Simulation summary

## Ca2Cu4ZnSi3 (P-4m2), neutral Si vacancy (4-fold site), 30-atom cell
DFT-LDA results
density of states within about 0.4 eV of the Fermi level: 0.429 states/eV per atom

## tetragonal Co1 Ir1 La1 Si2 (I-4m2, #119)
r2SCAN meta-GGA results
density of states within about 0.4 eV of the Fermi level: 0.485 states/eV per atom

## cubic Co7 Ta1 (Fm-3m, #225), neutral Co_Ta defect, 32 atoms per supercell
OFR2 results
density of states within about 0.4 eV of the Fermi level: 0.986 states/eV per atom
spin polarisation near the Fermi level: -66.10 %
net spin moment of the cell: 42.51 μB
largest spin moment on one atom: 1.990 μB

## monoclinic Ga2 In5 Se2 Te5 (Cm, #8)
GGA-PBEsol results
density of states within about 0.4 eV of the Fermi level: 0.410 states/eV per atom

## monoclinic La1 P4 Sc1 Y2 (P2/m, #10), Sn_P defect (next to 1 La, 2 Sc and 3 Y), 1 of 16 replaced
r2SCAN+SOC results
density of states within about 0.4 eV of the Fermi level: 0.208 states/eV per atom

## orthorhombic Co1 Fe1 Si1 (Pnma, #62)
GGA-PBEsol results
density of states within about 0.4 eV of the Fermi level: 1.130 states/eV per atom
spin polarisation near the Fermi level: -28.68 %
largest spin moment on one atom: 1.464 μB

## tetragonal Nb1 Ta1 W6 (P4/mmm, #123), neutral V_Ta defect, 32 atoms per supercell
HSE06 hybrid DFT results
density of states within about 0.4 eV of the Fermi level: 0.433 states/eV per atom

## triclinic C2 Ge3 Si11 (P1, #1), N_C defect (next to 4 Si), 1 of 4 replaced
GGA-PBEsol results
density of states within about 0.4 eV of the Fermi level: 0.160 states/eV per atom